Calculated properties

| crystal | system | method | remark | thermochemical threshold energy at 0 K [eV] |
|---|---|---|---|---|
| gas-phase dissociative ionization e⁻ + SiHMe → SiMe⁺ + H + 2 e⁻ | - | r2SCAN-D4//ωB97X-D3(BJ) | not checked against measurements | 10.25 |
| gas-phase dissociative electron attachment e⁻ + iPrOH → OiPr⁻ + H | parent molecule: isopropanol | CCSD(T)//ωB97X-D3(BJ) | not checked against measurements | 2.68 |
| the gas-phase dissociative ionization e⁻ + TiOCl2 → TiOCl⁺ + Cl + 2 e⁻ | - | CCSD(T)//ωB97X-D3(BJ) | not checked against measurements; some of this molecule's thresholds have a large triples correction | 12.60 |
| electron-attachment-induced fragmentation of vapor-phase TeO2(OH) into TeO(OH)⁻ and neutral O | - | r2SCAN-D4//ωB97X-D3(BJ) | not checked against measurements | 1.18 |
| dissociative ionization of gaseous SO2Br2 into SO2Br + Br⁺ + 2 e⁻ by electron impact | - | PBE0-D3(BJ)//ωB97X-D3(BJ) | not checked against measurements | 13.62 |
| the gas-phase dissociative ionization e⁻ + SiH2BrI → SiH2I + Br⁺ + 2 e⁻ | - | r2SCAN-D4//ωB97X-D3(BJ) | not checked against measurements | 15.59 |
| the gas-phase dissociative electron attachment e⁻ + MoCl4(PMe3) → MoCl4⁻ + PMe3 | - | ωB97M-V//ωB97X-D3(BJ) | not checked against measurements; far from the other functionals | -1.49 |
| the gas-phase dissociative ionization e⁻ + Zr(vinyl)4 → Zr(vinyl)3⁺ (rearranged) + C2H3 + 2 e⁻ | - | ωB97M-V//ωB97X-D3(BJ) | not checked against measurements | 8.91 |
| the gas-phase dissociative electron attachment e⁻ + AlBr3(C2H4) → AlBr2(C2H4) + Br⁻ | - | r2SCAN-D4//ωB97X-D3(BJ) | not checked against measurements | 0.21 |
| the gas-phase dissociative ionization e⁻ + SeBr(NH2) → SeBr + NH2⁺ + 2 e⁻ | - | B2GP-PLYP-D3(BJ)//ωB97X-D3(BJ) | not checked against measurements | 13.56 |
| gas-phase dissociative ionization e⁻ + BH2(NEtMe) → BH2 + NEtMe⁺ (rearranged) + 2 e⁻ | - | CCSD(T)//ωB97X-D3(BJ) | not checked against measurements | 10.86 |
| electron-induced heterolytic cleavage SO2I2 → SOI2⁺ + O⁻ with isomerization of the cation in the gas phase | - | r2SCAN-D4//ωB97X-D3(BJ) | not checked against measurements | 11.72 |
| fragmentation of an isolated Rh(SiH3)(CO)3 molecule into Rh(SiH3)(CO)2⁻ and CO upon electron attachment | - | ωB97M-V//ωB97X-D3(BJ) | not checked against measurements | -0.24 |
| the gas-phase dissociative electron attachment e⁻ + HfCp(OH)2 → Hf(OH)2⁻ + Cp | - | ωB97M-V//ωB97X-D3(BJ) | not checked against measurements | 4.04 |
| electron-attachment-induced fragmentation of vapor-phase RhF2(OH) into RhF(OH)⁻ and neutral F | - | ωB97M-V//ωB97X-D3(BJ) | not checked against measurements | 0.64 |
| the gas-phase dissociative electron attachment e⁻ + WO(NH2)2 → W(NH2)2⁻ + O | - | PBE0-D3(BJ)//ωB97X-D3(BJ) | not checked against measurements | 7.19 |
| fragmentation of an isolated Co(SiCl3)(CO)4 molecule into Co(SiCl3)(CO)3⁻ and CO upon electron attachment | - | r2SCAN-D4//ωB97X-D3(BJ) | not checked against measurements; the double hybrid and the other functionals disagree | -1.30 |
| gas-phase ion-pair formation e⁻ + Cu(OMe)2 → Cu(OMe)⁻ + OCH3⁺ (rearranged) + e⁻ | - | PBE0-D3(BJ)//ωB97X-D3(BJ) | not checked against measurements; the double hybrid and the other functionals disagree | 8.86 |
| dissociative (e,2e) reaction of gas-phase MoH2F3 leading to atomic F and rearranged MoH2F2⁺ | - | r2SCAN-D4//ωB97X-D3(BJ) | not checked against measurements | 13.56 |
| dipolar dissociation (DD) channel e⁻ + ScCl2I → I⁻ + [ScCl2]⁺ + e⁻ (gas phase) | - | ωB97M-V//ωB97X-D3(BJ) | not checked against measurements | 7.76 |
| gas-phase dissociative electron attachment e⁻ + TeMe(SiH3) → Te(SiH3)⁻ + CH3 | - | ωB97M-V//ωB97X-D3(BJ) | not checked against measurements | -0.16 |
| gas-phase dissociative ionization e⁻ + GeCl2(OiPr) → GeCl2 + OiPr⁺ (rearranged) + 2 e⁻ | - | B2GP-PLYP-D3(BJ)//ωB97X-D3(BJ) | not checked against measurements | 7.47 |
| gas-phase ion-pair formation e⁻ + MoCl4(NMe2) → MoCl4⁻ + NMe2⁺ + e⁻ | - | PBE0-D3(BJ)//ωB97X-D3(BJ) | not checked against measurements; a ground state's spin is unsure; the ion is taken intact, though it has a lower isomer | 7.71 |
| MoF5⁺ + NCO⁻ channel in the electron-impact ion-pair dissociation of gas-phase MoF5(NCO) | - | PBE0-D3(BJ)//ωB97X-D3(BJ) | not checked against measurements | 9.11 |
| dissociative ionization of gaseous HO2 into OH + O⁺ + 2 e⁻ by electron impact | parent molecule: hydroperoxyl radical | ωB97M-V//ωB97X-D3(BJ) | not checked against measurements; unsure, as CCSD(T) disagrees | 16.66 |
| Se⁺ + Cl⁻ ion-pair channel in gas-phase electron–SeCl collisions | - | r2SCAN-D4//ωB97X-D3(BJ) | not checked against measurements | 9.06 |
| electron-attachment-induced fragmentation of vapor-phase BrF4 into BrF3⁻ and neutral F | - | ωB97M-V//ωB97X-D3(BJ) | not checked against measurements | -2.23 |
| the gas-phase ion-pair formation e⁻ + YHCl2 → YCl2⁺ + H⁻ + e⁻ | - | B2GP-PLYP-D3(BJ)//ωB97X-D3(BJ) | not checked against measurements | 8.97 |
| gas-phase dissociative ionization e⁻ + CoCl2(NCMe) → CoCl2 + MeCN⁺ + 2 e⁻ | NCMe: acetonitrile | PBE0-D3(BJ)//ωB97X-D3(BJ) | not checked against measurements | 12.70 |
| dipolar dissociation (DD) channel e⁻ + RuI2(CO)4 → I⁻ + [RuI(CO)4]⁺ + e⁻ (gas phase) | - | PBE0-D3(BJ)//ωB97X-D3(BJ) | not checked against measurements | 6.71 |
| electron-attachment-induced fragmentation of vapor-phase SiHF2Cl into SiHF2⁻ and neutral Cl | - | B2GP-PLYP-D3(BJ)//ωB97X-D3(BJ) | not checked against measurements | 3.32 |
| gas-phase ion-pair formation e⁻ + NHEt → CH2=NH⁺ + CH3⁻ + e⁻ | parent molecule: ethylaminyl radical | PBE0-D3(BJ)//ωB97X-D3(BJ) | not checked against measurements | 10.84 |